Simulation summary

HSE06-D3(BJ)//r2SCAN+rVV10 gives the ligand transfer F* + In(CH3)3 → CH3* + InF(CH3)2, which hands CH3 to a top Hf atom (originally bonded to 6 F) on HfF4(100) (1.52 nm² supercell) (remark: not checked against measurements) an energy of the deepest minimum found relative to the separated reactants of -1.56 eV and an E(separated products) − E(most strongly bound state found) of 2.53 eV.

ωB97M-V//r2SCAN+rVV10 predicts that the ligand transfer F* + AlCl3 → Cl* + AlFCl2, which hands Cl to a top Hf atom (originally bonded to 5 F and 3 O) on fluorinated monoclinic HfO2(-111), with 18.3 F per nm² (1.31 nm² cell) (remark: not checked against measurements; the starting site has a lower form; the surface is metastable, as it has a lower form) has an energy of the deepest minimum found relative to the separated reactants of -1.81 eV.

RPBE//r2SCAN+rVV10 gives the ligand transfer F* + SiHCl(CH3)2 → Cl* + SiHF(CH3)2, which hands Cl to a top Al atom (originally bonded to 5 F) on non-crystalline AlF3 (1.39 nm² supercell) (remark: not checked against measurements; one site of one small amorphous model) an energy of the deepest minimum found relative to the separated reactants of -0.62 eV and an E(separated products) − E(most strongly bound state found) of 0.62 eV.

r2SCAN+rVV10 predicts that the ligand transfer F* + SOCl2 → Cl* + SOFCl, which hands Cl to a top Zn atom (originally bonded to 5 F) on ZnF2(110) (1.65 nm² supercell) (remark: not checked against measurements) has an energy of the deepest minimum found relative to the separated reactants of -1.45 eV and an E(separated products) − E(most strongly bound state found) of 1.12 eV.

ωB97M-V//r2SCAN+rVV10 gives the ligand transfer F* + SiBr(CH3)3 → Br* + SiF(CH3)3, which hands Br to a top Zn atom (originally bonded to 4 F and 1 O) on fluorinated wurtzite ZnO(10-10), with 11.9 F per nm² (1.34 nm² cell) (remark: not checked against measurements; the surface is metastable, as it has a lower form) an energy of the deepest minimum found relative to the separated reactants of -1.97 eV and an E(separated products) − E(most strongly bound state found) of 0.81 eV.

rev-vdW-DF2//r2SCAN+rVV10 gives the ligand transfer F* + AlCl(CH3)2 → Cl* + AlF(CH3)2, which hands Cl to a top Zr atom (originally bonded to 6 F) on non-crystalline ZrF4 (1.39 nm² supercell) (remark: not checked against measurements; one site of one small amorphous model) an energy of the deepest minimum found relative to the separated reactants of -1.51 eV and an E(separated products) − E(most strongly bound state found) of 1.54 eV.

rev-vdW-DF2//r2SCAN+rVV10 gives the ligand transfer F* + AlCl2(CH3) → Cl* + AlFCl(CH3), which hands Cl to a top Al atom (originally bonded to 4 F and 2 O) on non-crystalline AlOF (1.39 nm² supercell) (remark: not checked against measurements; one site of one small amorphous model; the starting site has a lower form) an energy of the deepest minimum found relative to the separated reactants of -1.62 eV and an E(separated products) − E(most strongly bound state found) of 1.68 eV.

rev-vdW-DF2//r2SCAN+rVV10 predicts that the ligand transfer F* + BCl3 → Cl* + BFCl2, which hands Cl to a top In atom (originally bonded to 3 O and 3 F) on fluorinated (111)-oriented slab of bixbyite In2O3 with 3.4 × 10¹⁴ fluorine atoms per cm² (1.78 nm² supercell) (remark: not checked against measurements) has an energy of the deepest minimum found relative to the separated reactants of -2.54 eV and an E(separated products) − E(most strongly bound state found) of 1.62 eV.

r2SCAN+rVV10 gives the ligand transfer F* + SiCl(CH3)3 → Cl* + SiF(CH3)3, which hands Cl to a top Ga atom (originally bonded to 5 F) on GaF3(01-12) surface at its five-coordinated site (2.01 nm² supercell) (remark: not checked against measurements) an energy of the deepest minimum found relative to the separated reactants of -2.20 eV.

RPBE//r2SCAN+rVV10 gives the ligand transfer F* + SiCl2(CH3)2 → Cl* + SiFCl(CH3)2, which hands Cl to a top Hf atom (originally bonded to 6 F) on non-crystalline HfOF2 (1.39 nm² supercell) (remark: not checked against measurements; one site of one small amorphous model) an energy of the deepest minimum found relative to the separated reactants of -0.12 eV and an E(separated products) − E(most strongly bound state found) of 0.01 eV.

r2SCAN+rVV10 predicts that the ligand transfer F* + AlCl(CH3)2 → Cl* + AlF(CH3)2, which hands Cl to a top Sc atom (originally bonded to 5 F) on ScF3(100) surface at its five-coordinated site (1.62 nm² supercell) (remark: not checked against measurements) has an energy of the deepest minimum found relative to the separated reactants of -2.79 eV and an E(separated products) − E(most strongly bound state found) of 2.61 eV.

RPBE//r2SCAN+rVV10 gives the ligand transfer F* + GaCl3 → Cl* + GaFCl2, which hands Cl to a top La atom (originally bonded to 9 F) on LaF3(0001) (1.33 nm² supercell) (remark: not checked against measurements) an energy of the deepest minimum found relative to the separated reactants of -0.46 eV and an E(separated products) − E(most strongly bound state found) of 0.85 eV.

HSE06-D3(BJ)//r2SCAN+rVV10 gives the ligand transfer F* + Hacac → acac* + HF, which hands acac to a top Ga atom (originally bonded to 3 N and 3 F) on GaN(0001) with 0.75 ML F (relative to top-layer Ga) (1.40 nm² supercell) (remark: not checked against measurements; the polar slab has an unscreened field) an energy of the deepest minimum found relative to the separated reactants of -3.31 eV.